Computed values

bare Ru(0001) slab, reaction Hf(OtBu)4 → Hf(OtBu)3* + OtBu* (Hf(OtBu)4 = tetrakis(tert-butoxo)hafnium) at a full inhibitor layer of acetylacetone (enol) (bound by Hacac → C5H7O2* + ½ H2; 2.5 per nm²), supercell area 1.57 nm², p_gas = 10 Pa by transition-state theory on optB88-vdW//r2SCAN+rVV10 (remark: not checked against measurements; an unconfirmed saddle; the inhibitors move aside, over an unknown barrier; the product can fall back, so it assumes a further step that takes 1 s; with estimated vibrations) -> log10 of the net rate per site in s⁻¹, ignoring competing reactions (150 °C) -18.2, log10 of the net rate per site in s⁻¹, ignoring competing reactions (250 °C) -15.9, log10 of the net rate per site in s⁻¹, ignoring competing reactions (350 °C) -15.9
bare Mo(110) slab, reaction Al(iBu)3 → C12H26Al* + H* (by C-H scission; Al(iBu)3 = triisobutylaluminium), supercell area 1.54 nm², p_gas = 10 Pa by transition-state theory on r2SCAN+rVV10 (remark: this method missed its lab check on sticking probabilities; a lower path may exist; assumes that the H is carried off; with estimated vibrations) -> log10 of the net rate per site in s⁻¹, ignoring competing reactions (150 °C) 4.3, log10 of the net rate per site in s⁻¹, ignoring competing reactions (250 °C) 4.2, log10 of the net rate per site in s⁻¹, ignoring competing reactions (350 °C) 4.2, log10 of the net rate per site in s⁻¹, ignoring competing reactions (450 °C) 4.1
a-Al₂O₃ slab with 7.2 surface OH per nm², reaction O-H* + Ru(EtCp)2 → O-Ru(EtCp)* + EtCpH (Ru(EtCp)2 = bis(ethylcyclopentadienyl)ruthenium) at a full inhibitor layer of (dimethylamino)trimethylsilane (bound by SiMe3(NMe2) + H* → SiC3H9* + C2H7N; 2.7 per nm²), less one molecule per cell,, supercell area 1.11 nm², p_gas = 10 Pa by transition-state theory on ωB97M-V//r2SCAN+rVV10 (remark: not checked against measurements; an unconfirmed saddle; one patch of a glass that a learned potential made; the slab has a lower form; with estimated vibrations) -> log10 of the net rate per site in s⁻¹, ignoring competing reactions (150 °C) -28.7, log10 of the net rate per site in s⁻¹, ignoring competing reactions (250 °C) -23.7, log10 of the net rate per site in s⁻¹, ignoring competing reactions (350 °C) -20.3
a-SiO₂ slab with 4.1 surface OH per nm², reaction [CHO2]* + MoCl5 → Cl* + [CHO2]MoCl4 at a full inhibitor layer of HCOOH (bound by HCOOH + OH* → CHO2* + H2O; 4.1 per nm²), supercell area 1.45 nm², p_gas = 10 Pa by transition-state theory on r2SCAN+rVV10 (remark: not checked against measurements; an unconfirmed saddle; one patch of a glass that a learned potential made; the slab has a lower form; with estimated vibrations) -> log10 of the net rate per site in s⁻¹, ignoring competing reactions (250 °C) -3.6, log10 of the net rate per site in s⁻¹, ignoring competing reactions (400 °C) -3.0, log10 of the net rate per site in s⁻¹, ignoring competing reactions (550 °C) -2.5
a-HfO₂ slab with 6.7 surface OH per nm², reaction Hf(NMe2)4 → HfC8H24N4(H)* (in which the surface's O-H bond parts, with what it took from the surface in brackets; Hf(NMe2)4 = tetrakis(dimethylamido)hafnium) at a full inhibitor layer of hexafluoroacetylacetone (enol) (bound by Hhfac + OH* → C5HO2F6* + H2O; 2.5 per nm²), supercell area 1.19 nm², p_gas = 10 Pa by transition-state theory on HSE06-D3(BJ)//r2SCAN+rVV10 (remark: not checked against measurements; an unconfirmed saddle; one patch of a glass that a learned potential made; other bonds change too; the product can fall back, so it assumes a further step that takes 1 s; with estimated vibrations) -> log10 of the net rate per site in s⁻¹, ignoring competing reactions (150 °C) -22.8, log10 of the net rate per site in s⁻¹, ignoring competing reactions (250 °C) -22.4, log10 of the net rate per site in s⁻¹, ignoring competing reactions (350 °C) -22.2
a-InGaZnO₄ slab with 6.9 surface OH per nm², reaction [C6H6N]* + MoO2Cl2 → Cl* + [C6H6N]MoO2Cl at a full inhibitor layer of aniline (bound by aniline + OH* → C6H6N* + H2O; 4.3 per nm²), less one molecule per cell,, supercell area 1.16 nm², p_gas = 10 Pa by transition-state theory on optB88-vdW//r2SCAN+rVV10 (remark: not checked against measurements; an unconfirmed saddle; in the adsorbed product the ligand only bridges to the surface; one patch of a glass that a learned potential made; the slab has a lower form; with estimated vibrations) -> log10 of the net rate per site in s⁻¹, ignoring competing reactions (250 °C) -4.7, log10 of the net rate per site in s⁻¹, ignoring competing reactions (400 °C) -2.6, log10 of the net rate per site in s⁻¹, ignoring competing reactions (550 °C) -1.2
a-Si₃N₄ with 4.3 NH₂/nm² and 4.3 NH/nm², reaction N-H* + Ru(EtCp)2 → N-Ru(EtCp)* + EtCpH (Ru(EtCp)2 = bis(ethylcyclopentadienyl)ruthenium) at a full inhibitor layer of 1,2,4-triazole (bound by triazole + NH2* → C2H2N3* + NH3; 3.4 per nm²), less one molecule per cell,, supercell area 1.16 nm², p_gas = 10 Pa by transition-state theory on ωB97M-V//r2SCAN+rVV10 (remark: not checked against measurements; its edge-sharing tetrahedra may be unusually reactive; one patch of a glass that a learned potential made; the slab has a lower form; with estimated vibrations) -> log10 of the net rate per site in s⁻¹, ignoring competing reactions (150 °C) -28.3, log10 of the net rate per site in s⁻¹, ignoring competing reactions (250 °C) -22.8, log10 of the net rate per site in s⁻¹, ignoring competing reactions (350 °C) -19.3
hydroxylated m-ZrO₂(1̄11) with 4.5 bridging OH/nm², reaction O-[C4H12NSi]* + Ru(EtCp)2 → O-Ru(EtCp)* + [C4H12NSi]EtCp* (Ru(EtCp)2 = bis(ethylcyclopentadienyl)ruthenium) at a full inhibitor layer of bis(dimethylamino)dimethylsilane (bound by SiMe2(NMe2)2 + H* → SiC4H12N* + C2H7N; 2.3 per nm²), less one molecule per cell,, supercell area 1.33 nm², p_gas = 10 Pa by transition-state theory on rev-vdW-DF2//r2SCAN+rVV10 (remark: not checked against measurements; from a constrained structure, not a true saddle; the final products' energy is unknown; with estimated vibrations) -> log10 of the net rate per site in s⁻¹, ignoring competing reactions (150 °C) -69.6, log10 of the net rate per site in s⁻¹, ignoring competing reactions (250 °C) -56.7, log10 of the net rate per site in s⁻¹, ignoring competing reactions (350 °C) -47.8
bare W(110), reaction Mo(MeCp)(CO)2(NO) → O* + C8H7MoNO2* (Mo(MeCp)(CO)2(NO) = dicarbonyl(methylcyclopentadienyl)(nitrosyl)molybdenum) at a full inhibitor layer of butanethiol (bound by BuSH → C4H9* + S* + ½ H2; 2.7 per nm²), 1.48 nm² cell, gas at 10 Pa by transition-state theory on r2SCAN+rVV10 (remark: not checked against measurements; from a constrained structure, not a true saddle; its electronic state is in doubt; the inhibitors move aside, over an unknown barrier; the top may be a constrained point on the way into the layer; with estimated vibrations) -> log10 of the net rate per site in s⁻¹, ignoring competing reactions (150 °C) -6.2, log10 of the net rate per site in s⁻¹, ignoring competing reactions (250 °C) -5.4, log10 of the net rate per site in s⁻¹, ignoring competing reactions (350 °C) -4.8
bare TiN(100) slab, reaction MoO2Cl2 → MoO2Cl* + Cl*, supercell area 1.16 nm², p_gas = 10 Pa by transition-state theory on optB88-vdW//r2SCAN+rVV10 (remark: r2SCAN+rVV10 missed its lab check on sticking probabilities; the product can fall back, so it assumes a further step that takes 1 s) -> log10 of the net rate per site in s⁻¹, ignoring competing reactions (150 °C) -6.5, log10 of the net rate per site in s⁻¹, ignoring competing reactions (250 °C) -5.2, log10 of the net rate per site in s⁻¹, ignoring competing reactions (350 °C) -4.3, log10 of the net rate per site in s⁻¹, ignoring competing reactions (450 °C) -3.6
a-TiO₂ slab with 4.1 surface OH per nm², reaction O-H* + Ru(tmm)(CO)3 → O-Ru(CO)3(tmm·H)* (Ru(tmm)(CO)3 = tricarbonyl(trimethylenemethane)ruthenium) at a full inhibitor layer of butylphosphonic acid (bound by BuPO3H2 + OH* → PC4H10O3* + H2O; 3.4 per nm²), supercell area 1.46 nm², p_gas = 10 Pa by transition-state theory on optB88-vdW//r2SCAN+rVV10 (remark: not checked against measurements; from a constrained structure, not a true saddle; one patch of a glass that a learned potential made; the final products' energy is unknown; with estimated vibrations) -> log10 of the net rate per site in s⁻¹, ignoring competing reactions (150 °C) -62.9, log10 of the net rate per site in s⁻¹, ignoring competing reactions (250 °C) -51.1, log10 of the net rate per site in s⁻¹, ignoring competing reactions (350 °C) -43.0
amorphous MoO₃ slab with a surface OH density of 4.1 per nm², modeling the native oxide on molybdenum, reaction C2H5O* → C2H4O + H* at a full inhibitor layer of ethanol (bound by EtOH + OH* → C2H5O* + H2O; 3.4 per nm²), 1.46 nm² surface unit cell by transition-state theory on rev-vdW-DF2//r2SCAN+rVV10 (remark: r2SCAN+rVV10 missed its lab check on layers' densities and losses; an upper limit; from a constrained structure, not a true saddle; one patch of a glass that a learned potential made; the loss may only thin the layer; with estimated vibrations) -> log10 of the net rate per site in s⁻¹, ignoring competing reactions (150 °C) 0.8, log10 of the net rate per site in s⁻¹, ignoring competing reactions (250 °C) 3.2, log10 of the net rate per site in s⁻¹, ignoring competing reactions (350 °C) 4.9, log10 of the net rate per site in s⁻¹, ignoring competing reactions (450 °C) 6.1
a-WO₃ with 4.1 OH/nm² (W native oxide model), reaction O-H* + Ru(tmm)(CO)3 → O-Ru(CO)3(tmm·H)* (Ru(tmm)(CO)3 = tricarbonyl(trimethylenemethane)ruthenium) at a full inhibitor layer of butylphosphonic acid (bound by BuPO3H2 + OH* → PC4H10O3* + H2O; 1.4 per nm²), supercell area 1.46 nm², p_gas = 10 Pa by transition-state theory on HSE06-D3(BJ)//r2SCAN+rVV10 (remark: not checked against measurements; one patch of a glass that a learned potential made; the product can fall back, so it assumes a further step that takes 1 s; with estimated vibrations) -> log10 of the net rate per site in s⁻¹, ignoring competing reactions (150 °C) -2.7, log10 of the net rate per site in s⁻¹, ignoring competing reactions (250 °C) -4.9, log10 of the net rate per site in s⁻¹, ignoring competing reactions (350 °C) -6.3
bare Cu(111) slab, reaction Hhfac → hfac* + H* (by O-H scission; Hhfac = hexafluoroacetylacetone (enol)), supercell area 0.88 nm², p_gas = 10 Pa by transition-state theory on optB88-vdW//r2SCAN+rVV10 (remark: r2SCAN+rVV10 missed its lab check on sticking probabilities; assumes that the H is carried off) -> log10 of the net rate per site in s⁻¹, ignoring competing reactions (150 °C) -1.3, log10 of the net rate per site in s⁻¹, ignoring competing reactions (250 °C) -1.1, log10 of the net rate per site in s⁻¹, ignoring competing reactions (350 °C) -0.9, log10 of the net rate per site in s⁻¹, ignoring competing reactions (450 °C) -0.8
bare Pt(111) slab, reaction Hf(NMe2)4 → C8H23HfN4* + H* (by C-H scission; Hf(NMe2)4 = tetrakis(dimethylamido)hafnium) at a full inhibitor layer of acetylacetone (enol) (bound by Hacac → C5H7O2* + ½ H2; 2.4 per nm²), less one molecule per cell,, supercell area 1.67 nm², p_gas = 10 Pa by transition-state theory on rev-vdW-DF2//r2SCAN+rVV10 (remark: not checked against measurements; assumes that the H is carried off; with estimated vibrations) -> log10 of the net rate per site in s⁻¹, ignoring competing reactions (150 °C) 2.2, log10 of the net rate per site in s⁻¹, ignoring competing reactions (250 °C) 0.6, log10 of the net rate per site in s⁻¹, ignoring competing reactions (350 °C) -0.4